Computed values

## orthorhombic Na2AgAs [#63]
r2SCAN with spin–orbit coupling results
valence spin splitting: 0.00 meV
valence spin splitting coefficient α: 0.00 eV Å
conduction spin splitting: 0.00 meV
conduction spin splitting coefficient α: 0.00 eV Å

## C12H10N2O5 [P-1]
r2SCAN with spin–orbit coupling results
valence spin splitting: 0.00 meV
valence spin splitting coefficient α: 0.00 eV Å
conduction spin splitting: 0.00 meV
conduction spin splitting coefficient α: 0.00 eV Å

## tetragonal MgSnMoO6 [#102]
r2SCAN with spin–orbit coupling results
valence spin splitting: 0.00 meV
conduction spin splitting: 0.00 meV

## monoclinic Sr2SnS3 [#15]
r2SCAN with spin–orbit coupling results
valence spin splitting: 0.00 meV
valence spin splitting coefficient α: 0.00 eV Å
conduction spin splitting: 0.00 meV
conduction spin splitting coefficient α: 0.00 eV Å

## rhombohedral CaSn(SO4)3 [#161]
r2SCAN with spin–orbit coupling results
valence spin splitting: 0.00 meV
conduction spin splitting: 0.00 meV

## monoclinic K2Al2H2O3 [#12]
r2SCAN with spin–orbit coupling results
valence spin splitting: 0.00 meV
valence spin splitting coefficient α: 0.00 eV Å
conduction spin splitting: 0.00 meV
conduction spin splitting coefficient α: 0.00 eV Å

## rhombohedral CaSeF6 [#148]
r2SCAN with spin–orbit coupling results
valence spin splitting: 0.00 meV
valence spin splitting coefficient α: 0.00 eV Å
conduction spin splitting: 0.00 meV
conduction spin splitting coefficient α: 0.00 eV Å

## BeAsBr [Cmcm]
r2SCAN with spin–orbit coupling results
valence spin splitting: 0.00 meV
valence spin splitting coefficient α: 0.00 eV Å
conduction spin splitting: 0.00 meV
conduction spin splitting coefficient α: 0.00 eV Å